First-principles data

MgNi2IrO6 in R3, Pt substituting for Ni (site 1 of 2), 1 in 8 by HSE06 (remark: doubtful) -> calculated widest band gap in the vicinity of the Fermi level 0.203 eV, calculated HOMO-LUMO gap 0.000 eV, net spin magnetization integrated over the cell 4 Bohr magnetons, max. atomic spin moment m<sub>s</sub> 1.594 Bohr magnetons
CdAlSbS in R3m by PBEsol -> elastic stiffness coefficient c<sub>33</sub> 100.9 GPa, elastic stiffness coefficient c<sub>44</sub> 19.64 GPa, Poisson's ratio (Hill) 0.311, longitudinal acoustic velocity (polycrystalline average) 4.351 km/s, transverse elastic wave velocity in the polycrystal 2.277 km/s, elastic-constant Debye temperature T<sub>D</sub> 253.3 K
intermetallic In<sub>6</sub>Ga in C2/m by MS-PBEl -> near-Fermi-level density of states (DOS, window half-width ≈ 0.4 eV) 0.446 states/eV per atom
intermetallic Ni<sub>3</sub>Sn<sub>4</sub>(0001) in R-3m, 8.7-Å-thick slab by BEEF-vdW -> near-Fermi-level density of states (DOS, window half-width ≈ 0.2 eV) 0.621 states/eV per atom
AuCoS<sub>2</sub> (gold cobalt sulfide) in P2/c, neutral Au-on-S antisite (AuS), 32 atoms per supercell, pure elements as reference by PBEsol -> energy of formation 1.85 eV
C15 HfCo<sub>2</sub>, Fe replacing Co (FeCo), sublattice concentration 1/16 by MACE-MPA-0 (machine-learned potential) -> ΔE<sub>sub</sub> -0.01 eV
AuHS in Aem2, sheet, 1 layer by rVV10 -> E<sub>vac</sub> − E<sub>CBM</sub> 2.95 eV
Ag<sub>4</sub>CdGe<sub>2</sub>S<sub>7</sub> in Cc, Sn replacing S (SnS) (site 7 of 7), sublattice concentration 1/14 by PBE0 -> calculated widest band gap in the vicinity of the Fermi level 1.947 eV, calculated HOMO-LUMO gap 1.947 eV
Y8SbTe4Se3 in R-3m by PBEsol -> near-Fermi-level density of states (DOS, window half-width ≈ 0.4 eV) 0.441 states/eV per atom
intermetallic Cr<sub>2</sub>Ir in Fd-3m, Sb replacing Cr (SbCr), sublattice concentration 1/16 by PET-OMat-S (machine-learned potential) -> ΔE<sub>sub</sub> 2.17 eV
Ag2Cu2TeO6, (010) film, about 9 Å thick (on the ordered crystal's own axes), with Zn for the outermost Cu by HSE06 -> E<sub>vac</sub> − E<sub>CBM</sub> 3.65 eV
Mg2Zn2S3Te in P3m1, neutral F interstitial, 32-atom cell, from the pure elements by r2SCAN -> energy of formation -4.03 eV
Ba<sub>2</sub>LaCu<sub>5</sub>S<sub>6</sub> (barium lanthanum copper sulfide) in C2/m, Cl replacing S (ClS) (3-fold site), sublattice concentration 1/12 by r2SCAN -> ΔE<sub>sub</sub> 0.56 eV
ordered AlAs<sub>0.6</sub>Sb<sub>0.4</sub> in R3m by LDA -> calculated smallest valence-to-conduction band gap at the same k-point 0.506 eV
MgCd3Zn2S6 in P31m, (10-10) surface, 17.9 Å film by r2SCAN -> ionization potential 6.35 eV
NiAs-type SnCu by PBEsol -> near-Fermi-level density of states (DOS, window half-width ≈ 0.4 eV) 0.298 states/eV per atom